Simulation summary

Within HSE06, kesterite Cu2ZnSnSe4 (space group I-4) is found to have a calculated smallest direct gap of 0.776 eV. When Cu2ZnSnSe4 (I-4) is measured, the band gap is 1.05 eV (kesterite, direct, at zone centre, diffuse reflectance and transmission).
ordered Ba0.5Sr0.25Ca0.25S (space group P2/m) was studied in HSE06, where its calculated smallest direct gap equals 3.162 eV.
Within HSE06+D3(BJ), SbN (antimony nitride) (space group C2/m) is found to have a calculated smallest direct gap of 2.270 eV.
Al4BP5 (space group R3m) was studied in LAK, where its calculated smallest direct gap equals 1.692 eV.
Within HSE06, Ca3VN3 (space group Cmcm) is found to have a calculated smallest direct gap of 1.896 eV.
Within HSE06, K2BaSnI6 (space group R3) (+1.6% uniaxial deformation along [11-20]) is found to have a calculated smallest direct gap of 3.656 eV, an energy relative to the unstrained cell of 0.412 meV/atom and a uniaxial stress, positive in tension of 0.169 GPa.
La3YAl4S12 (space group Pm) was studied in HSE06, where its calculated smallest direct gap equals 3.284 eV.
Within HSE06, K2GeF2Cl4 (space group I4/mmm) is found to have a calculated smallest direct gap of 4.562 eV.
Within HSE06, ordered Zn0.5Hg0.5S0.25Se0.75 (space group P3m1) is found to have a calculated smallest direct gap of 0.790 eV and a hole mass (harmonic mean over directions) of 0.251 m_e.
MgTe2 (magnesium ditelluride) (space group Pnnm) was studied in SCAN0, where its calculated smallest direct gap equals 2.339 eV.
Within r2SCAN0+SOC, ordered In0.75Al0.25As0.25P0.75 (space group Pmm2) is found to have a calculated smallest direct gap of 2.652 eV.
YScIn2N4 (space group I4/mmm) (at 4 GPa) was studied in TASK, where its calculated smallest direct gap equals 1.194 eV.
Ba2SeF2 (space group I4/mmm) was studied in HSE06, where its calculated smallest direct gap equals 3.836 eV.
Within r²SCAN, Ba4H4ICl3 (space group I4mm) is found to have a calculated smallest direct gap of 3.648 eV.
Within GW (G0W0@PBEsol), Ca2TlInBr5Cl (space group P1) is found to have a calculated smallest direct gap of 5.276 eV.
WZ gallium arsenide was studied in SCAN0, where its calculated smallest direct gap equals 2.076 eV. Experiment gives GaAs (zincblende, F-43m) a band gap of 1.43 eV.
Na2HgSiS3Te (space group Cm) was studied in r2SCAN+D3(BJ)-ATM, where its calculated smallest direct gap equals 1.510 eV.
ordered Mg0.375Cd0.125Zn0.5Se (space group P3m1) was studied in PBEsol+D3, where its calculated smallest direct gap equals 1.146 eV.
Within HSE06, CaAl2P2 (space group R-3m) is found to have a calculated smallest direct gap of 2.398 eV.
InAl2NP2 (space group I-4m2) (-3% uniaxial deformation along [001]) was studied in TPSSh, where its calculated smallest direct gap equals 1.190 eV.
Within rev-vdW-DF2, Zn3S2Se (space group Cmc21) is found to have a calculated smallest direct gap of 1.788 eV.
Ba2InO3F (space group P4/nmm) (-2% biaxial strain in the (001) plane) was studied in r2SCAN+rVV10, where its calculated smallest direct gap equals 3.684 eV.
Within HSE06, ordered Sc0.25In0.25Al0.5N (space group C2/m) (+2% equibiaxial strain in (001), other strain components zero) is found to have a calculated smallest direct gap of 3.229 eV.
Within PBEsol, SrCO3 (strontium carbonate) (space group R3m) (-1.5% uniaxial deformation along [0001]) is found to have a calculated smallest direct gap of 4.657 eV.
Within HSE06, ordered Sr0.5Ba0.5Se0.5Te0.5 (space group R3m) is found to have a calculated smallest direct gap of 3.005 eV.
Al2Se5 (space group I4/m) (biaxial ε_∥ = +1%, (001) plane) was studied in HISS, where its calculated smallest direct gap equals 2.820 eV.
wolframite-type gallium tantalate (-0.5% uniaxial deformation along [100]) was studied in DD-RSH-CAM, where its calculated smallest direct gap equals 6.627 eV.
Cd2Zn2SeTe3 (space group Cm) was studied in HSE06, where its calculated smallest direct gap equals 1.476 eV and its hole mass (harmonic mean over directions) equals 0.249 m_e.
Within HSE06, ordered Sc0.25Al0.75N (space group Amm2) (biaxial ε_∥ = +1%, (010) plane) is found to have a calculated smallest direct gap of 4.386 eV.
Within evGW0@PBEsol, AgTaF6 (silver hexafluorotantalate) (space group P42/mcm) is found to have a calculated smallest direct gap of 7.381 eV.
Ba6HfO8 (space group Fm-3m) (P = 1 GPa) was studied in HSE06, where its calculated smallest direct gap equals 3.860 eV.
Within HSE06, Ga3BP4 (space group Pmm2) is found to have a calculated smallest direct gap of 1.567 eV and a hole mass (harmonic mean over directions) of 0.250 m_e.